compound & space group & case & functional & remark & formation energy [eV] \\
\hline
Y$_3$Zn$_2$Ga & P4/mmm & neutral interstitial O, 24-atom cell, from the pure elements & SevenNet-0 (machine-learned potential) & - & -4.09 \\
MgIn$_2$HfO$_6$ & R3 & neutral In-on-Hf antisite, 40-atom cell, from the pure elements & HSE06 & doubtful: it includes the strain energy of another functional's geometry & 8.87 \\
La2Fe2GeSi & P4mm & neutral Fe-on-Ge antisite, 24-atom cell, from the pure elements & r2SCAN+rVV10 & doubtful: the cells may be in different spin or electronic states, so their differences needn't come from the stated change & 1.07 \\
Sr3Bi2Se6 & R-3m & neutral Sr-on-Bi antisite, 33-atom cell, from the pure elements & PET-OMat-S+D3(BJ) (machine-learned potential) & - & -2.90 \\
K$_4$Ta$_3$NbO$_{12}$ & Im-3m & neutral O vacancy defect (next to 1 Nb and 1 Ta), 40-atom cell, from the pure elements & SCAN+rVV10 & - & 6.40 \\
TiRu$_3$Al$_2$ & P4/mmm & neutral Al-on-Ti antisite, 24-atom cell, from the pure elements & optB88-vdW & doubtful: it includes the strain energy of another functional's geometry & 0.21 \\
Ca$_2$MnTaO$_6$ & P2$_1$/m & neutral Ca vacancy defect (site 2 of 2), 40-atom cell, from the pure elements & PBEsol & - & 4.99 \\
Ru4Ir5 & I4/mmm & neutral Ru vacancy, 27-atom cell, Ru-rich & PBEsol & doubtful & 2.81 \\
Hf$_4$SiN$_3$ & P6$_3$/mmc & neutral interstitial C, 48-atom cell, from the pure elements & LDA & doubtful: it includes the strain energy of another functional's geometry & -0.05 \\
Pb7S4Se3 & C2/m & neutral S-on-Se antisite (site 1 of 2), 42-atom cell, from the pure elements & PBEsol & - & -0.03 \\
Cd$_4$ZnSe$_2$Te$_3$ & Imm2 & neutral Cd vacancy defect (site 3 of 4), 30-atom cell, from the pure elements & HSE06 & doubtful: it includes the strain energy of another functional's geometry & 3.45 \\
CsNaPb$_2$Br$_6$ & R3 & neutral Na interstitial, 30-atom cell, from the pure elements & HSE06 & doubtful: it includes the strain energy of another functional's geometry & -0.17 \\
Au$_{2}$Si$_{2}$Tb & I4/mmm & neutral Si vacancy, 25-atom cell, from the pure elements & SevenNet-0 (machine-learned potential) & - & 0.39 \\
TaNb$_3$Co$_8$ & P3m1 & neutral Co-on-Nb antisite (next to 12 Co, 3 Nb and 1 Ta), 36-atom cell, from the pure elements & MS-PBEl & doubtful: it includes the strain energy of another functional's geometry & -0.15 \\
In6GaPAs6 & Imm2 & neutral As vacancy (site 6 of 6), 28-atom cell, from the pure elements & r²SCAN & - & 2.52 \\
PbSnS2 & P3m1 & neutral Pb vacancy, 36-atom cell, from the pure elements & HSE06 & doubtful: it includes the strain energy of another functional's geometry & 1.72 \\